Cd4SSe2Te (Amm2) by BEEF-vdW → bulk modulus 40 GPa
Lu3RhNi2 (P4/mmm) by GGA-PBEsol → bulk modulus 115 GPa